DFT results

Formula & Case & Method & Remark & Electrostatic potential jump at a displacement field of -2 V/nm [mV] & Electrostatic potential jump at a displacement field of -1 V/nm [mV] & Electrostatic potential jump at a displacement field of -0.4 V/nm [mV] & Electrostatic potential jump at a displacement field of 0 V/nm [mV] & Electrostatic potential jump at a displacement field of 0.4 V/nm [mV] & Electrostatic potential jump at a displacement field of 1 V/nm [mV] \\
\hline
CuInP2S6-type monolayer of CuGaP2S6 in its polar form & the polar form is taken with its dipole pointing up, in an applied vertical field D/ε0, positive upward, atoms held fixed, steps are vacuum above minus below, without the applied field's own drop & DFT-LDA & not checked against measurements & -589.0 & -77.3 & 229.7 & 434.3 & 638.9 & 945.8 \\
CuInP2S6-type monolayer of CuBiP2Se6 in its polar form & the polar form is taken with its dipole pointing up, in an applied vertical field D/ε0, positive upward, atoms held fixed, steps are vacuum above minus below, without the applied field's own drop & DFT-LDA & not checked against measurements & -803.2 & -239.1 & 99.2 & 324.8 & 550.3 & 888.6 \\